First-principles data

crystal  symmetry  system  method  remark  result  experiment
Mg2PtZn  P4/mmm, no. 123  -  PBEsol  -  mean density of states in a window of roughly ±0.2 eV centred on E_F 0.291 states/eV per atom  -
ZrTi2Si2Ge  Cmmm  at 5 GPa  PBEsol  -  mean density of states in a window of roughly ±0.2 eV centred on E_F 0.521 states/eV per atom  -
TiSnSe3Te  P3m1, no. 156  on the lattice of HfSnSe3Te  LDA  doubtful  mean density of states in a window of roughly ±0.2 eV centred on E_F 0.177 states/eV per atom  -
Ag  Fm-3m  -  PBEsol  -  mean density of states in a window of roughly ±0.2 eV centred on E_F 0.263 states/eV per atom; average band velocity magnitude at E_F 14.16 10⁵ m/s; shear modulus (VRH average) 35.14 GPa; VRH-averaged elastic modulus E 96.05 GPa; c11 145.1 GPa; c12 107.8 GPa  shear modulus 30 GPa (polycrystal, annealed, commercial purity), Young's modulus 76 GPa (fcc, annealed), C11 124 GPa (single crystal, 300 K), C12 93.67 GPa (single crystal, 293 K, adiabatic)
ordered Sn0.25Ge0.75  P-4m2, no. 115  +2% biaxial strain in the (100) plane  optB88-vdW  -  mean density of states in a window of roughly ±0.2 eV centred on E_F 0.098 states/eV per atom; strain energy E_s 7.041 meV per atom; mean in-plane stress (negative in compression) 1.973 GPa  -
Al2SbI  P-6m2, no. 187  on the lattice of Ga2SbI  r²SCAN+rVV10  -  mean density of states in a window of roughly ±0.2 eV centred on E_F 0.472 states/eV per atom  -
ordered Sn0.5Si1.5GeC  Cmm2, no. 35  at 5 GPa  PBEsol  -  mean density of states in a window of roughly ±0.2 eV centred on E_F 0.207 states/eV per atom  -
PbNdV2O5  P4/mmm, no. 123  -  r²SCAN+rVV10  doubtful  mean density of states in a window of roughly ±0.2 eV centred on E_F 0.568 states/eV per atom  -
Nb2CuAl  Pmmm, no. 47  +2% biaxial strain in the (001) plane, other dimensions held  LAK  -  mean density of states in a window of roughly ±0.2 eV centred on E_F 0.554 states/eV per atom; average band velocity magnitude at E_F 4.092 10⁵ m/s  -
YSbTe4  P-6m2, no. 187  at 4.5 GPa  r²SCAN  -  mean density of states in a window of roughly ±0.2 eV centred on E_F 0.569 states/eV per atom  -
CaCuOSe  Pmmm, no. 47  -  PBE+U  doubtful  mean density of states in a window of roughly ±0.2 eV centred on E_F 0.364 states/eV per atom  -
CuRuMoNi  F-43m  -  PBEsol  doubtful  mean density of states in a window of roughly ±0.2 eV centred on E_F 1.102 states/eV per atom  -
ordered Hf0.5Zr0.5N  P4/nmm, no. 129  -  PBEsol  -  mean density of states in a window of roughly ±0.2 eV centred on E_F 0.311 states/eV per atom  -
GeSn5  P3m1  -3% uniaxial strain along [0001]  PBEsol  -  mean density of states in a window of roughly ±0.2 eV centred on E_F 0.096 states/eV per atom; strain energy E_s 7.084 meV per atom; uniaxial stress (tension positive) -2.168 GPa  -
aluminium  Fm-3m, no. 225  -  LDA+SOC  -  mean density of states in a window of roughly ±0.2 eV centred on E_F 0.401 states/eV per atom; average band velocity magnitude at E_F 15.18 10⁵ m/s  -
ordered Mg0.5Cd0.5SnS2  Cmmm, no. 65  at 8 GPa  PBE+D3(BJ)  -  mean density of states in a window of roughly ±0.2 eV centred on E_F 0.161 states/eV per atom  -